| Formula | Symmetry | Theory | ΔEf [eV/atom] |
|---|---|---|---|
| TlSnI3 | Cmcm | HSE06 | -0.62 |
| Hf₂SnSb₃ | P4̄m2, no. 115 | r2SCAN+rVV10 | -0.44 |
| Fe2P-type Pt₂Ge | P6̄2m, no. 189 | r2SCAN | -0.36 |
| Nb₂Se | P4/nmm, no. 129 | vdW-DF3-opt2 | -0.54 |
| TlCaAsO4·6H2O | Pmn21 | r2SCAN+rVV10 | -1.34 |
| Au₃Pb | Pm3̄m, no. 221 | r2SCAN | 0.08 |
| Y3SbSe2 | P-3m1 | r2SCAN | -1.80 |
| CuCdMn2O6 | C2/m | r2SCAN+U | -1.54 |
| SbSiTe₃ | R3̄, no. 148 | r2SCAN+rVV10 | -0.14 |
| Pd3Zn | I4/mmm | r2SCAN | -0.34 |
| Th3Pt | Pnma | r2SCAN | -0.62 |
| Ta₄NbC₄ | I4/m, no. 87 | r2SCAN | -0.70 |
| CaY₂Te₃ | P3̄m1, no. 164 | r2SCAN+rVV10 | -1.68 |
| rock-salt ThAs | - | r2SCAN | -1.60 |
| BaAgTeF | P4/nmm, no. 129 | r2SCAN+rVV10 | -2.21 |
| Cu13Al3 | P4/mmm | r2SCAN | -0.14 |
| CaMg₃SiN₄ | I4₁/a, no. 88 | HSE06 | -1.06 |
| Y₃BiSe₂ | P3̄m1, no. 164 | r2SCAN | -1.69 |
| Ba₂HgO₃ | R3̄m, no. 166 | HSE06 | -1.95 |
| CrB-type YGe | - | r2SCAN | -0.98 |
| langasite-type Ba₃Ga₃TaSi₂O₁₄ | - | HSE06 | -2.78 |
| Lu₂O₂Se | P3̄m1, no. 164 | r2SCAN | -3.35 |
| FeCo5Ga2 | P4/mmm | revTPSS | -0.21 |
| wurtz-stannite Ag₂CdGeS₄ | - | r2SCAN | -0.45 |